First-principles data

formula, symmetry, case, functional, remark, result
ZnCu2SiTe2S2, "C2, monoclinic", "(001) facet, a half layer of Zn termination above Te, from the bulk band edges", HSE06, -, electron affinity χ 3.7 eV
SnTeS4, "P2/m, monoclinic", -, r2SCAN+rVV10, -, monolayer ionization energy 6.12 eV; monolayer EA 5.11 eV; monolayer thickness between outermost atomic centers 3.05 Å; interlayer spacing in the crystal 5.95 Å; minimum interlayer atom–atom distance 3.61 Å
B-tantalum(V) oxide, -, "F atom occupying an O lattice site (FO), on the 8f position with (x, y, z) = (0.11, 0.45, 0.97)", DD-RSH-CAM, further charges may be stable, "PL FWHM (300 K, hole capture, initial charge 0) 0.67 eV"
V2P5O16, "P2/c, monoclinic", -, r2SCAN, -, average volume per atom 14 Å³/atom
ZnCdMg6O8, "P4/mmm, tetragonal", "In atom occupying a Cd lattice site (InCd), at the allowed chemical potentials that minimize its formation energy", r2SCAN with HSE06 band edges, further charges may be stable, "formation energy (charge +1, Fermi level at VBM) -1.75 eV; formation energy (charge 0, Fermi level at VBM) 1.19 eV"
yttrium sesquisulfide (Y2S3), "Pnma, orthorhombic", "N atom occupying a S lattice site (NS), 4c site (0.12, 0.25, 0.94)", HSE06, -, transition level ε(+1/-1) measured from the VBM 1.01 eV; transition level ε(+1/-1) measured down from the CBM 0.44 eV
La5N4F, "Immm, orthorhombic", "(013) facet, a half layer of La termination above F and, on the other side, a half layer of La termination above N, La and N", r2SCAN, -, mean E_surf 0.99 J/m²; average isotropic surface stress (positive = tensile) 0.1 N/m
cubic Sc2O3, Ia-3, B on O's site, HSE06, -, "PL FWHM (300 K, hole capture, initial charge +2) 0.66 eV"
hydrazinium nickel sulfate (Ni(N2H5)2(SO4)2), "P-1, triclinic", "(100) facet, O (out of SO2) termination above H, SO (out of SO2) and O", r2SCAN+U+rVV10, -, local moment on the nickel atoms nearest the surface 1.67 Bohr magnetons
praseodymium oxide iodide (PrOI), "P4/nmm, tetragonal", -, r2SCAN+rVV10, 4f levels left out, exfoliation energy per unit area 16.1 meV/Å^2; per-atom exfoliation energy 45 meV per atom; monolayer ionization energy 6.86 eV; monolayer EA 2.64 eV
iodine oxytrifluoride (IOF3), "P212121, orthorhombic", "(010) facet, F termination above F, I and O", r2SCAN+rVV10, -, surface energy γ 0.2 J/m²
EuBN2, "R-3c, rhombohedral", "(10-11) facet, a half layer of N termination above BN, Eu, EuBN2, Eu, BN, 2 N and BN", r2SCAN, -, outward relaxation of surface N atoms relative to the slab center -0.30 Å
Y2MnO8As, "I-4m2, tetragonal", "(100) facet, 2 O termination above Y2MnO4As, from the bulk band edges", HSE06, -, electron affinity χ 4.8 eV
Y0.476Hf0.524NiAl, "P-62m, hexagonal", randomly mixed alloy, r2SCAN, -, enthalpy of formation -0.6 eV/atom
ZrSrSi2O7, "P21/c, monoclinic", "(010) facet, SrZr termination above O", r2SCAN, -, surface energy γ 1.4 J/m²
Pr3CBr5, P-1, "neutral C vacancy, C-rich", r2SCAN+rVV10, -, E_f (unrelaxed) 2.95 eV; net magnetic moment change without the 4f contribution 2 Bohr magnetons